DFT results

formula & symmetry & system & functional & remark & isotropic hyperfine parameter a for ²⁷Al [MHz] & ²⁷Al anisotropic hyperfine constant b (A∥ = a + 2b) [MHz] \\
\hline
α-Al2O3 & R-3c & interstitial Ir, charge 0, spin 1/2, about C1 symmetry, nucleus: Al with 5 O at 1.80 to 2.02 Å, 2.4 Å from the atom with the most spin & HSE06 & this charge is never the stable one; the isotropic part lacks core polarization & -21.3 & -0.50 \\
wurtzite AlN & P63mc & Ge on Al's site next to Y on Al's site, charge 0, spin 1/2, about C1 symmetry, nucleus: Al with 4 N at 1.87 to 1.90 Å, 3.17 Å from the atom with the most spin & PBEsol on HSE06 geometries & this charge is never the stable one; the isotropic part lacks core polarization & 25.6 & 1.54 \\